First-principles data

Ca4AsSbO (space group I4mm), +1.6% biaxial strain in the (100) plane, other dimensions held by GW (G₀W₀@PBE) -> calculated direct gap Eg,dir 2.459 eV
hexagonal La2O3 (space group P-3m1) by r²SCAN+D3(BJ)-ATM -> calculated direct gap Eg,dir 4.344 eV [experiment: La2O3 (C-form, Ia-3): optical gap = 5.6 eV (film, onset of strong absorption, UV absorption edge)]
CO2 (space group Pna21) by GGA-PBEsol -> calculated direct gap Eg,dir 8.017 eV
In6WO12 (space group R-3), +3% biaxial strain in the (0001) plane, other dimensions held by HSE06 hybrid DFT -> calculated direct gap Eg,dir 3.333 eV